Simulation summary

The reaction [C4H11O2Si]* + Ru(tmm)(CO)3 → [C4H11O2Si]Ru(tmm)(CO)2* + CO (Ru(tmm)(CO)3 = tricarbonyl(trimethylenemethane)ruthenium) at a full inhibitor layer of butyltrihydroxysilane (bound by Si(nBu)(OH)3 + H* → SiC4H11O2* + H2O; 2.8 per nm²) on amorphous SiO$_{2}$ with 4.1 OH/nm² (A = 1.45 nm², P = 10 Pa) was studied in transition-state theory on r2SCAN+rVV10 (remark: not checked against measurements; an unconfirmed saddle; one patch of a glass that a learned potential made; the slab has a lower form; with estimated vibrations), where its Arrhenius activation energy of the reaction from the adsorbed state (250 °C) equals 1.67 eV, its log10 of the prefactor of the reaction from the adsorbed state in s⁻¹ (250 °C) equals 11.9, its log10 of the rate constant of the reaction from the adsorbed state in s⁻¹ (250 °C) equals -4.2, its log10 of the reverse rate constant in s⁻¹ (250 °C) equals 9.0 and its log10 of the reaction probability per collision (250 °C) equals -16.3.
The reaction MoO2Cl2 → MoO2Cl* + Cl* on OH-covered wurtzite CoO(0001) (5.7 bridging OH/nm²) as a model for the native oxide on Co (A = 1.40 nm², P = 10 Pa) was studied in transition-state theory on HSE06-D3(BJ)//r2SCAN+rVV10 (remark: r2SCAN+rVV10 missed its lab check on sticking probabilities; includes a rearrangement of the surface; other bonds change too), where its Arrhenius activation energy of the reaction from the adsorbed state (250 °C) equals 0.52 eV, its log10 of the rate constant of the reaction from the adsorbed state in s⁻¹ (250 °C) equals 7.9 and its log10 of the forward rate per site in s⁻¹, ignoring the reverse reaction (250 °C) equals 4.2.
Within transition-state theory on HSE06-D3(BJ)//r2SCAN+rVV10, the reaction O-H* + Hf(NMe2)4 → O-Hf(NMe2)3* + HNMe2 (Hf(NMe2)4 = tetrakis(dimethylamido)hafnium) at a full inhibitor layer of (dimethylamino)trimethylsilane (bound by SiMe3(NMe2) + H* → SiC3H9* + C2H7N; 2.0 per nm²), less one molecule per cell, on β-Si$_{3}$N$_{4}$(0001) with mixed OH/NH termination (6.0 and 6.0 groups per nm², respectively) (A = 1.50 nm², P = 10 Pa) (remark: not checked against measurements; from a constrained structure, not a true saddle; the slab has a lower form; with estimated vibrations) is found to have a Arrhenius activation energy of the reaction from the adsorbed state (250 °C) of 0.15 eV, a log10 of the rate constant of the reaction from the adsorbed state in s⁻¹ (250 °C) of 11.7, a log10 of the reverse rate constant in s⁻¹ (250 °C) of 4.7 and a log10 of the reaction probability per collision (250 °C) of 0.0.
Within transition-state theory on optB88-vdW//r2SCAN+rVV10, the reaction SiMe2(nBu)(NMe2) → C8H20NSi* + H* (by C-H scission; SiMe2(nBu)(NMe2) = butyl(dimethylamino)dimethylsilane) on clean tungsten (110) surface (A = 1.13 nm², P = 10 Pa) (remark: r2SCAN+rVV10 missed its lab check on sticking probabilities; crowded by its periodic images) is found to have a Arrhenius activation energy of the reaction from the adsorbed state (250 °C) of 0.30 eV, a log10 of the rate constant of the reaction from the adsorbed state in s⁻¹ (250 °C) of 9.4, a log10 of the reverse rate constant in s⁻¹ (250 °C) of 0.8 and a log10 of the reaction probability per collision (250 °C) of 0.0.
The reaction C4H4N* + H2 → pyrrole + H* at a full inhibitor layer of pyrrole (bound by pyrrole → C4H4N* + ½ H2; 4.0 per nm²) on clean copper (111) surface (A = 1.48 nm², P = 10 Pa) was studied in transition-state theory on optB88-vdW//r2SCAN+rVV10 (remark: r2SCAN+rVV10 missed its lab check on layers' densities and losses), where its Arrhenius activation energy of the reaction from the adsorbed state (250 °C) equals 0.90 eV, its log10 of the rate constant of the reaction from the adsorbed state in s⁻¹ (250 °C) equals 1.0, its log10 of the reverse rate constant in s⁻¹ (250 °C) equals 0.4, its Arrhenius activation energy of desorption of the gaseous product (250 °C) equals 0.84 eV, its log10 of the rate constant of desorption of the gaseous product in s⁻¹ (250 °C) equals 9.0 and its log10 of the reaction probability per collision (250 °C) equals -10.9.
The reaction MoO2Cl2 → MoO2Cl* + Cl* on bare TiC(100) (1.21 nm² cell, gas at 10 Pa) was studied in transition-state theory on r2SCAN+rVV10 (remark: this method missed its lab check on sticking probabilities; the saddle may be that of another motion), where its Arrhenius activation energy of the reaction from the adsorbed state (250 °C) equals 1.15 eV, its log10 of the prefactor of the reaction from the adsorbed state in s⁻¹ (250 °C) equals 13.8, its log10 of the rate constant of the reaction from the adsorbed state in s⁻¹ (250 °C) equals 2.7, its log10 of the reverse rate constant in s⁻¹ (250 °C) equals 10.8 and its log10 of the forward rate per site in s⁻¹, ignoring the reverse reaction (250 °C) equals 2.7.
The reaction [C2H5O]* + MoOCl4 → Cl* + [C2H5O]MoOCl3 at a full inhibitor layer of ethanol (bound by EtOH → C2H5O* + ½ H2; 6.7 per nm²) on TiN(100) (clean surface) (A = 1.78 nm², P = 10 Pa) was studied in transition-state theory on rev-vdW-DF2//r2SCAN+rVV10 (remark: not checked against measurements; each molecule is taken to wait as the bound ion; from a constrained structure, not a true saddle; the adsorbed precursor is ionized, so this holds only at about one per cell; with estimated vibrations), where its Arrhenius activation energy of the reaction from the adsorbed state (400 °C) equals 2.27 eV and its log10 of the rate constant of the reaction from the adsorbed state in s⁻¹ (400 °C) equals -6.1.
The reaction AlCl3 → AlCl2* + Cl* at a full inhibitor layer of aniline (bound by aniline → C6H6N* + ½ H2; 1.9 per nm²) on clean ruthenium (0001) surface (A = 1.57 nm², P = 10 Pa) was studied in transition-state theory on rev-vdW-DF2//r2SCAN+rVV10 (remark: not checked against measurements; an unconfirmed saddle; with estimated vibrations), where its Arrhenius activation energy of the reaction from the adsorbed state (250 °C) equals 0.17 eV, its log10 of the rate constant of the reaction from the adsorbed state in s⁻¹ (250 °C) equals 11.4, its log10 of the reverse rate constant in s⁻¹ (250 °C) equals 2.6 and its log10 of the reaction probability per collision (250 °C) equals 0.0.
Within transition-state theory on r2SCAN+rVV10, the reaction [C2H6N]* + Ru(tmm)(CO)3 → [C2H6N]Ru(tmm)(CO)2* + CO (Ru(tmm)(CO)3 = tricarbonyl(trimethylenemethane)ruthenium) at a full inhibitor layer of bis(dimethylamino)dimethylsilane (bound by SiMe2(NMe2)2 → SiC4H12N* + C2H6N*; 1.3 per nm²) on clean (001) surface of C54-TiSi$_{2}$ (A = 1.57 nm², P = 10 Pa) (remark: not checked against measurements; a higher saddle may lie on the way; from a constrained structure, not a true saddle; the constraint may raise the top; the slab has a lower form; the true top may be higher; with estimated vibrations) is found to have a Arrhenius activation energy of the reaction from the adsorbed state (250 °C) of 3.65 eV, a log10 of the prefactor of the reaction from the adsorbed state in s⁻¹ (250 °C) of 13.1, a log10 of the rate constant of the reaction from the adsorbed state in s⁻¹ (250 °C) of -22.1 and a log10 of the reaction probability per collision (250 °C) of -30.6.
The reaction C2H3O2* + H2 → AcOH + H* at a full inhibitor layer of acetic acid (bound by AcOH + OH* → C2H3O2* + H2O; 6.7 per nm²) on amorphous HfO$_{2}$ with 6.7 OH/nm² (A = 1.19 nm², P = 10 Pa) was studied in transition-state theory on HSE06-D3(BJ)//r2SCAN+rVV10 (remark: r2SCAN+rVV10 missed its lab check on layers' densities and losses; an approximate top, which may be no true saddle; an unconfirmed saddle; one patch of a glass that a learned potential made; with estimated vibrations), where its Arrhenius activation energy of the reaction from the adsorbed state (250 °C) equals 1.96 eV, its log10 of the rate constant of the reaction from the adsorbed state in s⁻¹ (250 °C) equals -7.4, its log10 of the reverse rate constant in s⁻¹ (250 °C) equals 10.9 and its log10 of the reaction probability per collision (250 °C) equals -19.9.
Within transition-state theory on rev-vdW-DF2//r2SCAN+rVV10, the reaction F* + HfCl4 → Cl* + HfFCl3 on amorphous Al2O3 with 7.2 F per nm² (1.11 nm² cell, gas at 10 Pa) (remark: this method missed its lab check on sticking probabilities; a higher saddle may lie on the way; a lower path may exist; includes a rearrangement of the surface; one patch of a glass that a learned potential made; other bonds change too; the saddle may be that of another motion; the slab has a lower form; with estimated vibrations) is found to have a Arrhenius activation energy of the reaction from the adsorbed state (250 °C) of 0.67 eV and a log10 of the rate constant of the reaction from the adsorbed state in s⁻¹ (250 °C) of 6.5.
The reaction O-H* + MoCl5 → O-MoCl4* + HCl at a full inhibitor layer of acetic acid (bound by AcOH + OH* → C2H3O2* + H2O; 5.6 per nm²), less one molecule per cell, on OH-covered Cu$_{2}$O(100) (5.6 bridging OH per nm²), a model for native Cu oxide (A = 1.43 nm², P = 10 Pa) was studied in transition-state theory on r2SCAN+rVV10 (remark: not checked against measurements; an unconfirmed saddle; with estimated vibrations), where its Arrhenius activation energy of the reaction from the adsorbed state (400 °C) equals 1.20 eV, its log10 of the prefactor of the reaction from the adsorbed state in s⁻¹ (400 °C) equals 13.2, its log10 of the rate constant of the reaction from the adsorbed state in s⁻¹ (400 °C) equals 4.2 and its log10 of the reaction probability per collision (400 °C) equals -0.1.